crystal  space group  system  functional  energy of formation [eV]
zinc-blende AlP  F-43m  neutral P vacancy, 54-atom cell, P-rich  PET-OMat-S (machine-learned potential)  3.84